{"compound": "Nb₄CuGaC₂(11-20) slab", "space_group": "P-6m2, #187", "system": "7.8 Å film", "method": "HSE12s", "remark": "doubtful: it includes the strain energy of another functional's geometry", "γ_surf [J/m^2]": 2.69}